Q: What does r2SCAN meta-GGA give for the 36 In atoms in amorphous In-Ga-Zn oxide (In:Ga:Zn = 2:1:1) (defect-free, quenched sample 2) (remark: not checked against measurements; a learned potential made the glass)?
A: The initial-state ΔBE(In 1s), avg. of the 16 atoms bonded to 5 O vs. avg. of all In is 0.15 eV and the initial-state ΔBE(In 1s), avg. of the 18 atoms bonded to 6 O vs. avg. of all In is -0.14 eV.